DFT results

DFT (r2SCAN) predicts that cubic HfFe4Al (F-43m) has a magnetization M of 1.2 μ_B/atom.